HSE06 hybrid DFT predicts that a carbon interstitial defect in β-silicon nitride (charge +3, spin 1/2, about Cs symmetry, nucleus: Si with 4 N at 1.67 to 1.89 Å and 1 C at 2.18 Å, 2.18 Å from the atom with the most spin, mean of 2 alike) has a net spin on the atom (in its Voronoi cell) of 0.007 electrons, a net s spin on the atom (in its PAW sphere) of 0.001 electrons, a net p spin on the atom (in its PAW sphere) of -0.001 electrons and a net d spin on the atom (in its PAW sphere) of 0.004 electrons. PBEsol on HSE06 geometries predicts that a pair made of an arsenic-for-silicon substitution and a missing silicon atom in 4H-silicon carbide (4H polytype, charge -2, spin 1/2, on the quasi-cubic site of Si and the quasi-cubic site of Si, about C1 symmetry, nucleus: Si with 4 C at 1.83 to 1.90 Å, 1.83 Å from the atom with the most spin) has a net spin on the atom (in its Voronoi cell) of 0.010 electrons. r²SCAN on HSE06 geometries gives Ga on Si's site next to a vacancy of Si in diamond cubic Si in Fd-3m (charge -1, spin 1, about C3v symmetry, nucleus: Si with 4 Si at 2.36 to 2.37 Å, 3.98 Å from the atom with the most spin, mean of 3 alike) a net spin on the atom (in its Voronoi cell) of 0.025 electrons. PBEsol on HSE06 geometries gives a ruthenium interstitial defect in monoclinic hafnium oxide in P2₁/c (charge +2, spin 1, about Ci symmetry, nucleus: Hf with 7 O at 2.04 to 2.21 Å, 2.97 Å from the atom with the most spin, mean of 2 alike) (remark: the ground state is unsure) a net spin on the atom (in its Voronoi cell) of 0.000 electrons.